DFT results

When As2BaMoO8 [#12] is calculated with PW91, the magnetic moment per atom is 0.15 Bohr magnetons per atom.
When a (100) slab of MoSi4W [#12] (7.8 Å thick film) is calculated with DFT (LDA), the mean nearest-neighbor separation is 2.518 Å, the separation of the film's two opposite outermost atomic planes is 6.267 Å and the minimum interatomic distance is 2.504 Å.
We ran MACE-MPA-0 (machine-learned potential) on Al3InNSb3 [#160] and found that its cell volume per atom is 24.8 A^3/atom.
When Au3BiIn2Pd6 [#69] is calculated with DFT-PBEsol, the density of electronic states g(E) within roughly 0.4 eV on either side of the Fermi level is 0.389 states/eV per atom.